Simulation summary

| compound | system | method | remark | minimum single-hop proton migration barrier to another O, q = +1 [eV] |
|---|---|---|---|---|
| interstitial H in non-crystalline InGaZnO4 | average of 8 sites where the hydroxyl oxygen has 1 Ga and 2 Zn neighbors | HSE06 hybrid DFT | a learned potential made the glass; not checked against measurements | 0.82 |